| Compound | Space group | System | Functional | Result |
|---|---|---|---|---|
| In4SbP3 | #115 | start: r²SCAN, carriers: holes | G₀W₀@r2SCAN, with spin-orbit coupling where it matters, at 300 K | density-of-states mass of the holes by G0W0 0.26 mₑ |
| ScOF | Pca21 | temperature: 300 | r2SCAN meta-GGA | lattice thermal conductivity in its best direction at 300 K by the Boltzmann equation in r2SCAN 5.51 W/(m K); mean lattice thermal conductivity with one isotope of each element at 300 K by the Boltzmann equation in r2SCAN 4.68 W/(m K); share of the heat-carrying phonons' scattering that is by four-phonon collisions at 300 K by the Boltzmann equation in r2SCAN 13.9 %; free path beyond which half of the heat is carried at 300 K by the Boltzmann equation in r2SCAN 3.3 nm; lattice thermal conductivity along a at 300 K by the Boltzmann equation in r2SCAN 5.51 W/(m K); lattice thermal conductivity along b at 300 K by the Boltzmann equation in r2SCAN 3.14 W/(m K) |